Computed values

1. monoclinic hafnium oxide, Hᵢ-Hᵢ pair, total magnetic moment 1 μB for q = +1 and 0 μB for q = 0, metastable configuration at q = +1: HSE06 (remark: one charge is never the lowest (negative U); one vibration describes it poorly; such barriers missed their lab check, and real ones can be far lower) classical activation energy for electron capture at charge +1, from the CC diagram 0.02 eV